When Y4Fe4Ga (space group C2/m) is calculated with r2SCAN, the density of electronic states at εF is 0.68 per eV per atom.
We ran r2SCAN on Ta₂NiAl₃ (space group R-3m, no. 166) and found that its density of electronic states at εF is 0.47 per eV per atom.
When TiNiPt₂ (space group I4/mmm, no. 139) is calculated with r2SCAN, the density of electronic states at εF is 0.54 per eV per atom.
When PdZn₂ (space group C2/c, no. 15) is calculated with r2SCAN, the density of electronic states at εF is 0.25 per eV per atom.